{"formula": "TaMoAs4", "sg": "Cm", "xc": "GGA-PBEsol", "D(E) averaged from about 0.4 eV below to about 0.4 eV above EF [states/eV per atom]": 0.424}
{"formula": "In2Al4P5As", "sg": "P3m1", "case": "Sn_In defect (site 1 of 2), 12.5% Sn", "xc": "LDA", "remark": "doubtful: the moment doesn't fit the electron count, so bands are partly filled on this k-mesh", "M_tot per cell [μ_B]": 0.628, "largest atomic spin magnetic moment [μ_B]": 0.058}
{"formula": "SrBiSe2F", "case": "Ge_Bi defect in a sheet, 1 in 4", "xc": "HISS", "remark": "doubtful", "work function φ [eV]": 5.34}
{"formula": "calcium pyrotantalate", "sg": "Fd-3m", "case": "Ga_Ca defect, 1 in 8", "xc": "GGA-PBEsol", "energy of substitution [eV]": 4.64}
{"formula": "wolframite-type indium vanadate", "case": "Ga_V defect, 1 in 4", "xc": "PBEsol+SOC", "M_tot per cell [μ_B]": 2, "largest atomic spin magnetic moment [μ_B]": 0.513, "largest magnitude of the atomic orbital moment μL [μ_B]": 0.002}
{"formula": "MgPt2Al", "sg": "I4/mmm", "case": "Ag substituting for Mg, 1 in 8", "xc": "r²SCAN", "energy of substitution [eV]": 1.53}
{"formula": "La3Pd2CuIn3", "sg": "P-62m", "case": "(10-10) facet, 19.7 Å film", "xc": "r²SCAN", "average nearest-neighbour interatomic distance [Å]": 2.917, "extent of the slab's atomic coordinates along the surface normal [Å]": 18.51, "minimum interatomic distance [Å]": 2.768}
{"formula": "NbCo4Al5", "sg": "P4/mmm", "case": "(110) facet, 4.0 Å film", "xc": "MACE-MPA-0 (machine-learned potential)", "surface formation energy [J/m^2]": 2.07}
{"formula": "copper sulfate", "sg": "P-42c", "case": "O_i^{0} defect, 24-atom cell", "xc": "LDA+U", "remark": "doubtful", "D(E) averaged from about 0.4 eV below to about 0.4 eV above EF [states/eV per atom]": 0.006, "M_tot per cell [μ_B]": 0.000, "largest atomic spin magnetic moment [μ_B]": 0.678}
{"formula": "Y8P3Te4Se", "sg": "R-3m", "case": "Lu_Y defect (next to 3 P and 3 Te), 1 in 16", "xc": "LDA", "remark": "doubtful: it includes the strain energy of another functional's geometry", "energy of substitution [eV]": 0.35}
{"formula": "Cd6S2Se3Te", "sg": "Cm", "case": "Bi_Se defect (site 2 of 3), 1 in 9", "xc": "r²SCAN", "unit-cell parameter a [Å]": 15.80, "lattice parameter b [Å]": 4.378, "lattice constant c [Å]": 10.46, "average distance from the dopant site to its 4 nearest neighbors [Å]": 2.848, "volume change per atom [%]": 1.407}
{"formula": "Ca3Pd4Sn2", "sg": "C2/m", "case": "(010) surface, 6.8 Å film", "xc": "HISS", "computed band gap [eV]": 0.00}
{"formula": "H6AlO4I", "sg": "C2/c", "xc": "evGW@r2SCAN", "computed width of the largest electronic gap close to EF [eV]": 7.749, "computed electronic gap between occupied and empty levels [eV]": 7.749}
{"formula": "Mn4AlC2As", "sg": "P-6m2", "xc": "r²SCAN", "remark": "doubtful", "B0 [GPa]": 121}
{"formula": "La2Pt3SnSi4", "sg": "C222", "case": "Ga_Si defect (site 2 of 3), 1 in 12", "xc": "AM05", "D(E) averaged from about 0.4 eV below to about 0.4 eV above EF [states/eV per atom]": 0.329}
{"formula": "Ti3N", "sg": "R-3c", "case": "vanadium atom occupying a Ti lattice site, 1 in 24", "xc": "HSE", "D(E) averaged from about 0.4 eV below to about 0.4 eV above EF [states/eV per atom]": 0.472}